InGa₂AlSb₄ in Pm by PBE => formation energy -0.14 eV/atom
2H-CuGaO2 in P63/mmc, +1% biaxial strain in the (0001) plane by RPBE (remark: doubtful) => hole conductivity effective mass (directional harmonic mean) 3.572 mₑ